First-principles data

Within PBEsol+U, Pr2CuN3 [Immm, no. 71] is found to have an electronic DOS in a window of about ±0.2 eV centered on the Fermi energy of 0.419 states/eV per atom, a spin polarization near EF of 51.09 % and a largest local magnetic moment (spin contribution) of 1.807 μB.
Within r2SCAN, Ba4Mg4AsP3O2 [Amm2] (-1.5% biaxial strain in the (010) plane) is found to have an energy relative to the unstrained structure of 4.486 meV atom⁻¹ and a direction-averaged in-plane stress σip (positive for tension) of -2.056 GPa.
Within LAK, C15 ZrCo2 [Fd-3m, no. 227] ((001)-plane biaxial strain: +1.5%, cell clamped out of plane) is found to have a computed VBM–CBM gap of 0.0 eV.
Within r2SCAN, Ba2IrO4 [P2/m] is found to have a total magnetic moment per atom of 0.1 μB per atom.
Lu3Cu3SeS5 [P31m, no. 157] (under +4.5% shear between [1-100] and [11-20]) was studied in HSE06, where its computed Eg^dir equals 2.897 eV, its hole effective mass (harmonic mean over directions) equals 0.549 m_e, its energy relative to the unstrained structure equals 5.692 meV atom⁻¹ and its shear stress equals 1.984 GPa.
Within PBEsol, ordered Sc0.125In0.75Ga0.125N [P3m1, no. 156] is found to have a strong-absorption edge at α = 10 × 10⁴ cm⁻¹ of 2.155 eV, a reflectance (589 nm) of 22.64 %, an index of refraction at 589 nm of 2.729, an extinction coefficient at 589 nm of 0.454, an index of refraction at 193 nm of 1.989 and an extinction coefficient at 193 nm of 1.294.
Within r2SCAN, β-tellurium trioxide (under +2.25% shear between [1-100] and [11-20]) is found to have an energy relative to the unstrained structure of 2.289 meV atom⁻¹ and a shear stress of 2.824 GPa.
BaFe4O7 [P6_3/m, no. 176] was studied in vdW-DF (remark: not the ground state; doubtful: it includes the strain energy of another functional's geometry), where its ΔEf equals -1.7 eV atom⁻¹.
MgTiBr6 [R-3, no. 148] was studied in SevenNet-l3i5 (machine-learned potential) (remark: without LO-TO splitting), where its highest-frequency Γ mode without LO–TO splitting equals 251 cm⁻¹.
PtN2 (platinum pernitride) [Pa-3, no. 205] (-0.8% equibiaxial strain in (001)) was studied in r2SCAN+D3(BJ)+SOC, where its atomic volume equals 9 Å³/atom.
MgLa2GeO6 [R-3] (-1% biaxial strain in the (0001) plane) was studied in PBEsol (remark: doubtful), where its hole effective mass (harmonic mean over directions) equals 1.654 m_e.
Within r2SCAN, MoV2C [Cmcm, no. 63] is found to have a density of 7.721 g/cm³, a mean NN distance of 2.213 angstrom, a lattice parameter along the a axis of 3.040 angstrom, a unit-cell parameter b of 8.718 angstrom, a length of lattice vector c of 6.811 angstrom and a ⟨d⟩ from the Mo site to its 15 NNs of 2.724 angstrom.